DFT results

According to r2SCAN+rVV10, OH on clean amorphous InGaZnO4 (coverage 0.86 per nm², intact) (remark: the gap nearly closes, so it's sensitive to the cell and method; one small patch, and a learned potential made the glass) has a net Bader charge of the adsorbate of -0.65 e, an adsorption-induced vacuum level shift of -0.27 eV and an absolute Hirshfeld spin moment of the adsorbate of 0.01 μB.

At the rev-vdW-DF2 level, Si2H6 on SiCl-covered, Si-terminated CoSi2(111) (SiCl coverage 5.4 nm⁻²) (1.12 nm² cell) shows a net Bader charge of the adsorbate of -0.01 e, a change in work function due to adsorption of 0.01 eV and a highest-frequency harmonic mode of the adsorbate of 2157 cm⁻¹.